With HSE06, we obtain for FeMgRb2H6 [P-3m1] (remark: doubtful) an electron effective mass m* of 1.10 m₀.

Calculations on NaTeAsO5 [P-1] with PBEsol+D3(BJ) yield an electron effective mass m* of 1.12 m₀.

Calculations on a sheet of CuC4N2H4Cl2 [C2/m] (2 layers) with HISS yield an electron effective mass m* of 4.27 m₀.

With r2SCAN+D3(BJ), we obtain for MgBrAt [C2/m] an electron effective mass m* of 0.22 m₀.

With r2SCAN, we obtain for Al3GaP2As2 [Amm2] an electron effective mass m* of 0.33 m₀.

Calculations on Sb2S2Te [R3m] with r2SCAN yield an electron effective mass m* of 0.51 m₀.

Calculations on SnBa4F10 [I4/m] with r2SCAN yield an electron effective mass m* of 1.17 m₀.

Calculations on GaSi2GeC3N [Pm] with r2SCAN yield an electron effective mass m* of 0.45 m₀.

Calculations on a two-dimensional structure of SnO2 [P-3m1] (2-layer slab) with rev-vdW-DF2 yield an electron effective mass m* of 0.30 m₀.

Calculations on a two-dimensional structure of Mo3W2S9Se [Cm] (1-layer slab) with HISS+SOC yield an electron effective mass m* of 0.33 m₀.

Calculations on AuCs5Br4 [I4/mmm] with r2SCAN yield an electron effective mass m* of 0.52 m₀.

With AM05, we obtain for Sn2Sr2Se3S [Cm] an electron effective mass m* of 0.20 m₀.

With r2SCAN, we obtain for ZnAgCuSiS4 [Pc] an electron effective mass m* of 0.24 m₀.

Calculations on Bi3ScSe6 [P2_1/m] with HSE06 yield an electron effective mass m* of 0.30 m₀.

Calculations on a two-dimensional structure of ordered SnS1.5Se0.5 [Cm] (1-layer slab) with r2SCAN (remark: doubtful) yield an electron effective mass m* of 0.36 m₀.

With r2SCAN, we obtain for Ga3InPb2O8 [R-3m] an electron effective mass m* of 0.87 m₀.

With PBEsol, we obtain for Cu3LiCl4 [I-42m] an electron effective mass m* of 0.31 m₀.

Calculations on MgCdZn2Te4 [R3m] with r2SCAN yield an electron effective mass m* of 0.12 m₀.

With AM05, we obtain for Rb2TeBr2Cl2I2 [C2/m] (remark: doubtful) an electron effective mass m* of 0.58 m₀.

Calculations on a two-dimensional structure of Bi3Sb3S4Te5 [P1] (2-layer slab) with r2SCAN+D3(BJ) yield an electron effective mass m* of 0.16 m₀.

Calculations on MgMoO4 [P4/nbm] with SCAN+rVV10 yield an electron effective mass m* of 1.36 m₀.

With SCAN, we obtain for LiNaKRbTe2 [Pmm2] an electron effective mass m* of 0.25 m₀.

Calculations on MnK2Cl4Br2 [I4/mmm] with r2SCAN yield an electron effective mass m* of 0.69 m₀.

Calculations on BeZnTe2 [P3m1] with r2SCAN+rVV10 yield an electron effective mass m* of 0.35 m₀.

Calculations on a sheet of ThOHCl [R-3m] (3 layers) with HSE06+D3(BJ) yield an electron effective mass m* of 3.37 m₀.

With HISS, we obtain for AlGdF6 [Fm-3m] an electron effective mass m* of 0.62 m₀.

With HSE06, we obtain for Mg2BeTe2Se [Cm] an electron effective mass m* of 0.24 m₀.

Calculations on ordered Sn2.5Si0.5N4 [R-3m] with HSE06 yield an electron effective mass m* of 0.17 m₀.

With r2SCAN-L, we obtain for Cs3InBr4 [I4/mmm] an electron effective mass m* of 0.72 m₀.

With r2SCAN+D4, we obtain for Ga2Cs2As2O [C2/m] an electron effective mass m* of 0.30 m₀.

Calculations on a two-dimensional structure of VTe2H [R3m] (3-layer slab) with HSE06+D3 yield an electron effective mass m* of 0.50 m₀.

With PBEsol, we obtain for AgScSrTe2Se [Cmc2_1] an electron effective mass m* of 0.69 m₀.